First-principles data

Calculations on the reaction SiH2Cl2* → SiH2Cl* + Cl* on Ni/Si-terminated NiSi(111) precovered with 1.9 Me-amd per nm² (1.54 nm² cell, Me-amd: N,N'-dimethylacetamidinate) with rev-vdW-DF2 (remark: not checked against measurements; an adsorbed state may be short-lived; the layer rearranges into a higher form than its reference, and a lower one may exist; the search may have missed a lower arrangement of the layer) yield a reaction energy with each species adsorbed separately of -1.04 eV.